Within r²SCAN, Ni substituting for Co in Ti2Rh2CoCuAl2 in P-4m2 (1 in 4) is found to have a density of states within about 0.4 eV of the Fermi level of 0.536 states/eV per atom, a spin polarisation near the Fermi level of 21.51 %, a net spin moment of the cell of 6.31 μB and a largest spin moment on one atom of 1.519 μB.
A (0001) film of Fe7Ni2 (approximately 7 Å thick, {111} in cubic notation, with cobalt replacing the outermost iron) was studied in HSE06, where its density of states within about 0.2 eV of the Fermi level equals 0.285 states/eV per atom, its spin polarisation near the Fermi level equals -3.64 % and its largest spin moment on one atom equals 3.276 μB.
Within r²SCAN, tetragonal LaRuIrB2(100) surface in I-4m2 (7.8 Å slab) is found to have a surface energy of 2.2 J/m2.
A neutral Al vacancy defect (site 1 of 2) in tetragonal MnFeAl2 in I-4m2 (36-atom host supercell) was studied in r²SCAN, where its density of states within about 0.4 eV of the Fermi level equals 0.454 states/eV per atom, its spin polarisation near the Fermi level equals -52.32 %, its net spin moment of the cell equals 50.09 μB and its largest spin moment on one atom equals 3.475 μB.
tetragonal ordered YIr2Ge0.5Si1.5 in P-4m2 was studied in HSE06, where its density of states within about 0.4 eV of the Fermi level equals 0.381 states/eV per atom.
A sheet of VCdI4 in C2/m (1 layer) was studied in r2SCAN+D3(BJ), where its energy of formation equals -0.9 eV/atom.
monoclinic ordered MgTe0.75S0.25 in Cm was studied in PBEsol, where its mean electron mass equals 0.23 m_e.
rutile chromium(IV) oxide in P4_2/mnm was studied in HSE06, where its largest spin moment on one atom equals 2.285 μB.
Within HSEsol, the (100) surface of In3Se2 in Fdd2 (12.1 Å film) (remark: doubtful: it includes the strain energy of another functional's geometry) is found to have a surface energy of 0.2 J/m2.
Within PBEsol+DMFT, a neutral Cu vacancy defect in trigonal Ba3RuCu2O9 in P-3m1 (30-atom host supercell) is found to have a largest lasting moment of a d shell in the paramagnet of 1.870 μB and a largest instantaneous moment of a d shell of 2.314 μB.
Within HSE06, a neutral Sb self-interstitial in orthorhombic Ga6P3As2Sb in Pmm2 (24-atom host supercell, chemical potentials taken from the elemental phases) (remark: doubtful: it includes the strain energy of another functional's geometry) is found to have a defect formation energy of 4.1 eV.
Within TM, a neutral In vacancy defect (12-fold site) in tetragonal YbCoIn5 in P4/mmm (28-atom host supercell) (remark: doubtful) is found to have a density of states within about 0.4 eV of the Fermi level of 0.569 states/eV per atom.
Within r²SCAN, a (11-20) film of LaRhGe (thickness: approx. 8 Å, indexing: ordered cell) is found to have a theoretical band gap of 0.0 eV.
orthorhombic Nb3Rh2Cu2Al in Pmm2 was studied in r²SCAN, where its lattice constant a equals 4.373 Å, its lattice constant b equals 4.388 Å, its lattice constant c equals 6.286 Å, its density equals 8.792 g/cm³, its mean distance to the nearest neighbour equals 2.566 Å and its mean distance from Nb to its 4 nearest neighbours equals 2.654 Å.
Within HSE06, rock-salt strontium sulphide(001) surface in Fm-3m (9.0 Å slab) is found to have an ionization energy of 5.1 eV.
A neutral N vacancy (site 2 of 3) in CsNiC3N3S3 in P21/c (44-atom cell) was studied in HSE06, where its theoretical widest gap near the Fermi level equals 1.838 eV, its theoretical gap between filled and empty levels equals 1.838 eV, its net spin moment of the cell equals 7 μB and its largest spin moment on one atom equals 1.701 μB.